Computed values

amorphous InGaZnO4 (cooled at 270 K/ps), Zn atom (bonded to 4 O; 2.91 Å from the defect) at interstitial H (charge +1; as a hydroxyl; nearest metals Ga at 2.4 Å, In at 2.6 Å, In at 2.8 Å, Zn at 2.9 Å and Ga at 3.1 Å) by HSE06 on r2SCAN geometries (remark: such values missed their lab check; a learned potential made the glass) → quadrupole coupling C_Q of ⁶⁷Zn 24.9 MHz
amorphous In-Zn-O with In:Zn = 1:3, Zn atom (bonded to 4 O; 2.43 Å from the defect) at an O vacancy (charge +2; the missing O was bonded to 1 In and 3 Zn; nearest metals Zn at 2.1 Å, In at 2.2 Å, Zn at 2.3 Å, Zn at 2.4 Å and In at 3.4 Å) by HSE06 on r2SCAN geometries (remark: such values missed their lab check; a learned potential made the glass; includes a lasting rearrangement of the glass) → quadrupole coupling C_Q of ⁶⁷Zn 33.2 MHz
amorphous In-Ga-Zn oxide (In:Ga:Zn = 1:3:6), Zn atom (bonded to 4 O; to 5 O without the defect; 3.89 Å from the defect) at an O vacancy holding one H (charge -1; as H on metal; the missing O was bonded to 1 Ga and 3 Zn; nearest metals Ga at 1.8 Å, Zn at 1.9 Å, Zn at 2.2 Å, Zn at 2.6 Å and Zn at 3.3 Å) by HSE06 on r2SCAN geometries (remark: such values missed their lab check; a learned potential made the glass; metals trap two of the electrons, and in HSE06 such forms are almost never as stable as charge +1) → quadrupole coupling C_Q of ⁶⁷Zn -17.5 MHz
amorphous In-Ga-Zn-O (In:Ga:Zn = 1:1:4), Zn atom (bonded to 4 O; 3.08 Å from the defect) at an O vacancy (charge +2; the missing O was bonded to 2 Ga and 1 Zn; nearest metals Zn at 2.6 Å, Ga at 3.0 Å, Zn at 3.1 Å, Ga at 3.1 Å and In at 3.1 Å) by HSE06 on r2SCAN geometries (remark: such values missed their lab check; a learned potential made the glass; includes a lasting rearrangement of the glass; the sign means little, as η is near 1) → quadrupole coupling C_Q of ⁶⁷Zn 16.5 MHz
amorphous Ga-Zn-O with Ga:Zn = 1:5, Zn atom (bonded to 4 O; 2.73 Å from the defect) at an O vacancy holding one H (charge -1; as H on metal; the missing O was bonded to 1 Ga and 2 Zn; nearest metals Zn at 1.8 Å, Zn at 2.1 Å, Zn at 2.7 Å, Zn at 2.7 Å and Ga at 2.9 Å) by LAK on r2SCAN geometries (remark: such values missed their lab check; a learned potential made the glass; metals trap two of the electrons, and in HSE06 such forms are almost never as stable as charge +1) → quadrupole coupling C_Q of ⁶⁷Zn 22.0 MHz
amorphous In-Ga-Zn-O (In:Ga:Zn = 1:1:2), Zn atom (bonded to 4 O; 3.72 Å from the defect) at interstitial H (charge -1; as a hydroxyl; nearest metals Zn at 2.4 Å, Zn at 2.5 Å, Zn at 2.6 Å, In at 2.8 Å and Zn at 3.1 Å) by r2SCAN (remark: such values missed their lab check; a learned potential made the glass; it may ionize in a larger cell; metals trap two of the electrons, and in HSE06 such forms are almost never as stable as charge +1) → quadrupole coupling C_Q of ⁶⁷Zn -13.6 MHz, field-gradient asymmetry η 0.63